Simulation summary

According to GGA-PBEsol, iridium diselenide (IrSe₂) (C2/m) has a density of states within about 0.4 eV of the Fermi energy of 0.262 states/eV per atom.
At the GGA-PBEsol level, HfGeSi₄N₈ (F-43m) shows a lattice constant a of 8.068 Å.
At the r²SCAN level, a (11-20)-oriented surface of wurtzite magnesium selenide (P6₃mc) (6.3 Å thick film) shows a surface energy per unit area of 0.54 J m-2.
According to GGA-PBEsol, Lu2ScAlO6 (R3) has a single-crystal elastic constant C33 of 229.0 GPa, a single-crystal elastic constant C44 of 84.65 GPa, a polycrystalline Poisson's ratio ν (Hill average) of 0.301, a longitudinal sound velocity vl (polycrystalline) of 6.246 km/s, a polycrystalline shear wave velocity of 3.330 km/s and a θD from elastic constants of 488.4 K.
At the GGA-PBEsol level, In₂Al₃B₃N₈ (Pm) shows a maximum phonon frequency at Γ (simulation cell) of 1095 cm⁻¹ and a reciprocal of the direction-averaged inverse hole effective mass of 0.605 m_0.
According to PW91, a (001)-oriented surface of tin carbide (SnC) (Pnnm) (5.3 Å thick film) has a WF of 4.43 eV.
According to GGA-PBEsol, a (0001)-oriented surface of RuIr₂ (P-3m1) (6.7 Å thick film) (remark: doubtful: it includes the strain energy of another functional's geometry) has a surface energy per unit area of 2.44 J m-2.
At the r2SCAN+D3(BJ) level, an ultrathin sheet of epsilon-gallium selenide (N = 4 layers) shows an E_vac − E_CBM of 3.84 eV. As measured, GaSe (phase not stated) has an electron affinity of 3.35 eV.
According to r²SCAN, Si substituting for As in ThCr2Si2-type BaRu2As2 (I4/mmm) (1 in 10) has a density of states within about 0.4 eV of the Fermi energy of 0.375 states/eV per atom.
At the LDA level, Mg₂BiSb₃O₁₂ (Cmm2) shows a me* of 0.26 m_0.
According to rSCAN, Ti₃Ge₂Si₄ (C222) has a density of states within about 0.4 eV of the Fermi energy of 0.408 states/eV per atom.
At the GGA-PBEsol level, a fluorine substitutional on oxygen (F_{O}) in CsCuO (Cmcm) (with 12.5% fluorine) shows a lattice constant a of 5.905 Å, a lattice parameter b of 10.39 Å, a unit-cell edge length c of 4.941 Å, an average distance from the dopant site to its 2 nearest neighbors of 2.308 Å and a per-atom volume change ΔV/V0 of 0.220 %.
According to PET-OMAD-S+D3(BJ) (machine-learned potential), LaY₃Ge₂I₄ (Pm) has a bulk elastic modulus of 32 GPa.
At the GGA-PBEsol level, a (110)-oriented surface of B2 CoFe (5.9 Å thick film) shows a mean NN distance of 2.388 Å, a slab thickness d between the centres of the outermost atoms of 3.982 Å and a separation of the closest pair of atoms of 2.350 Å.
At the mBJ level, beta-lead fluoride shows a theoretical largest energy gap near the Fermi level of 5.861 eV and a theoretical gap between the highest occupied and lowest unoccupied levels of 5.861 eV. In the lab, it shows a band gap of 5.0 eV (cubic).
At the PET-OMat-S (machine-learned potential) level, ordered Mg₀.₂₅Cd₀.₂₅Zn₀.₅S (P3m1) shows a lowest Γ-point phonon frequency excluding acoustic modes (imaginary reported as negative) of 39.21 cm⁻¹.
According to MACE-MPA-0+D3(BJ) (machine-learned potential), In₆Se₅S (Cm) has a lowest Γ-point phonon frequency excluding acoustic modes (imaginary reported as negative) of 44.54 cm⁻¹.
According to LDA, the (100) surface of Ag2PdSn (Pmmn) (9.2 Å film) has a mean NN distance of 2.740 Å, a slab thickness d between the centres of the outermost atoms of 7.229 Å and a separation of the closest pair of atoms of 2.633 Å.
According to LDA, an ultrathin sheet of TiVS₄ (P2/m) (N = 2 layers) has a magnetic moment of 0.00 μB/atom.
At the r²SCAN level, a (0001)-oriented surface of alumina (Al₂O₃) (P3₁21) (11.0 Å thick film) (remark: doubtful: it includes the strain energy of another functional's geometry) shows a surface energy per unit area of 1.60 J m-2. In experiments on Al2O3 (phase not stated), the mean surface energy is 0.9 J/m².
According to GGA-PBEsol, beta-gallium oxide has an E_form of -1.93 eV atom⁻¹. As measured, it has a formation enthalpy of -1089.1 kJ/mol (monoclinic, 298 K).
At the GGA-PBEsol level, a (010)-oriented surface of ordered Sn₀.₅Si₀.₅O₂ (Pc) (16.0 Å thick film) shows a theoretical VBM–CBM gap of 2.67 eV.
At the PBE0 level, a (110)-oriented surface of Pb₃SnSeTe₃ (P4/mmm) (16.1 Å thick film) shows an E_vac − E_CBM of 3.52 eV.
At the GGA-PBE level, yttrium monosulfide (YS) (Immm) shows a density of states within about 0.4 eV of the Fermi energy of 0.416 states/eV per atom.